[HSE06@PBE] NaGe2N3 (Cmc21), (110) surface, 10.1 Å film: electron affinity (EA) = 2.44 eV
[RPBE] PbO (P4/nmm), sheet, 4 layers: electron affinity (EA) = 2.49 eV
[PBE] Zn2STe (P3m1), (11-20) surface, 6.1 Å film: electron affinity (EA) = 3.37 eV
[r2SCAN] GeSi3 (R3m, rhombohedral), (11-20)-oriented surface, 9.7 Å film, hydrogen-capped: electron affinity (EA) = 3.48 eV
[PBE] LiO4Br, S substituting for Br in a sheet, 1 in 4: electron affinity (EA) = 7.95 eV
[r2SCAN] LiLaTiO4 (P4/nmm, tetragonal), (100)-oriented surface, 7.5 Å film: electron affinity (EA) = 1.95 eV
[PBE] In3PAsSb (Cm, monoclinic), (010)-oriented surface, 8.9 Å film: electron affinity (EA) = 3.97 eV
[HSE06] GeSc2Te4 (I-4m2, tetragonal), (100)-oriented surface, 11.7 Å film: electron affinity (EA) = 3.98 eV
[PBEsol+D3] Mg3ZnCd2Te6 (Cm, monoclinic), (010)-oriented surface, 20.4 Å film: electron affinity (EA) = 3.72 eV
[optB88-vdW] 1T-HfS2 (P-3m1, trigonal), two-dimensional (2D) nanosheet, 2 layers: electron affinity (EA) = 5.39 eV
[optB88-vdW] In3PAs2 (Imm2), (010) surface, 12.8 Å film: electron affinity (EA) = 4.45 eV
[PBE] CrOBr, two-dimensional (2D) nanosheet: electron affinity (EA) = 4.84 eV
[PBEsol] NaCoOTe (R3m, rhombohedral), (11-20)-oriented surface, 6.5 Å film (remark: doubtful: the cells may differ in a second way, such as a distortion that only some of them made, so their differences needn't come from the stated change): electron affinity (EA) = 3.86 eV
[revPBE] CsRbI2 (R-3m, rhombohedral), (11-20)-oriented surface, 13.5 Å film: electron affinity (EA) = 0.96 eV
[PBE] CdInAlO4 (R3m), (11-20) surface, 6.7 Å film: electron affinity (EA) = 4.78 eV
[HSE03] Sn3S3TeSe2, two-dimensional (2D) nanosheet (remark: doubtful): electron affinity (EA) = 5.48 eV
[PBEsol] SiGeO4 (Cmmm, orthorhombic), (100)-oriented surface, 12.3 Å film: electron affinity (EA) = 5.66 eV
[PBE] InGa3Se4, two-dimensional (2D) nanosheet (remark: doubtful): electron affinity (EA) = 4.21 eV
[RPBE] TaSi3C4 (P3m1), (11-20) surface, 6.3 Å film: electron affinity (EA) = 3.96 eV
[PBE] Zn4SSeTe2 (Cm, monoclinic), (010)-oriented surface, 8.3 Å film: electron affinity (EA) = 3.63 eV
[LDA] α-Sn, (001)-oriented surface, 6.5 Å film, hydrogen-capped: electron affinity (EA) = 3.92 eV
[LDA] InAlO3 (R3c, rhombohedral), (11-20)-oriented surface, 10.2 Å film: electron affinity (EA) = 4.96 eV
[PBEsol] InGaO3 (R-3, rhombohedral), (0001)-oriented surface, 4.7 Å film: electron affinity (EA) = 3.97 eV
[HSE06@PBE] InAlP2 (P-4m2, tetragonal), (100)-oriented surface, 10.0 Å film: electron affinity (EA) = 4.12 eV